Computed values

With hybrid DFT (HSE06), we obtain for the Ag interstitial in rutile GeO2 (in the energetically most favorable arrangement on its migration route) (remark: a rival form or path lies close; not checked against measurements) a relaxation volume (charge +1, Fermi level at the valence band top) of 21.7 Å³ and a relaxation volume (charge +1, Fermi level at the conduction band bottom) of 30.1 Å³.

With DFT (r2SCAN), we obtain for the Ta interstitial in fluorite CaF2 (in the energetically most favorable arrangement on its migration route) (remark: not checked against measurements) a relaxation volume (charge +2, Fermi level at the valence band top) of 20.6 Å³ and a relaxation volume (charge +2, Fermi level at the conduction band bottom) of 42.1 Å³.

Calculations on interstitial Ru in HfSiO4 (space group I41/amd) (in the lowest form on its migration path) with hybrid DFT (HSE06) (remark: not checked against measurements) yield a relaxation volume (charge +1, Fermi level at the valence band top) of 9.1 Å³ and a relaxation volume (charge +1, Fermi level at the conduction band bottom) of 13.1 Å³.

With DFT (r2SCAN), we obtain for Be replacing In paired with Mg replacing In in InP (energetically preferred configuration in each charge state) (remark: the pair may not be bound) a relaxation volume (charge -2, Fermi level at the valence band top) of -27.6 Å³, a relaxation volume (charge -2, Fermi level at the conduction band bottom) of -55.0 Å³, a slope of the formation energy with tensile biaxial strain in the (001) plane (charge -2, Fermi level at the valence band top, minimum over orientations) of 100 meV/%, a slope of the formation energy with tensile biaxial strain in the (001) plane (charge -2, Fermi level at the valence band top, maximum over orientations) of 110 meV/%, a slope of the formation energy with tensile strain under uniaxial stress along [110] (charge -2, Fermi level at the valence band top, minimum over orientations) of 48 meV/% and a slope of the formation energy with tensile strain under uniaxial stress along [110] (charge -2, Fermi level at the valence band top, maximum over orientations) of 55 meV/%.